{"formula": "lone copper adatom at a B step on Cu(111) whose edge has antimony in every second site", "xc": "r2SCAN+rVV10", "remark": "the adatom is metastable, as it's lower once it enters or rearranges the surface; the added element's arrangement is assumed", "distance to the closest Cu atom at the foot of the step [Å]": 2.39, "adatom Bader charge at the step's foot [e]": 0.05, "Hirshfeld spin moment, absolute value, at the step's foot [Bohr magnetons]": 0.00}